platinum gallium antimonide (Pt2GaSb) [#59], (001) facet | learned potential, on a structure that it relaxed and DFT didn't | O adsorption energy from a machine-learned potential (geometry optimized with that potential, not DFT) 1.89 eV | OH adsorption energy E_ads by machine-learned force field (MLFF-optimised geometry, not re-optimised with DFT) 0.31 eV | MLIP adsorption energy of O relative to that of OH (MLIP-relaxed structure, no DFT relaxation) 1.58 eV
MnFe3Pd4 intermetallic [#99], (001) facet, slab: large | learned potential, on a structure that it relaxed and DFT didn't | O adsorption energy from a machine-learned potential (geometry optimized with that potential, not DFT) 1.49 eV
NiPt intermetallic [#166], (0001) facet, slab: large | learned potential, on a structure that it relaxed and DFT didn't | O adsorption energy from a machine-learned potential (geometry optimized with that potential, not DFT) -0.30 eV
Pt2CuAg intermetallic [#166], (0001) facet | learned potential, on a structure that it relaxed and DFT didn't | O adsorption energy from a machine-learned potential (geometry optimized with that potential, not DFT) 1.81 eV | OH adsorption energy E_ads by machine-learned force field (MLFF-optimised geometry, not re-optimised with DFT) 0.83 eV | MLIP adsorption energy of O relative to that of OH (MLIP-relaxed structure, no DFT relaxation) 0.98 eV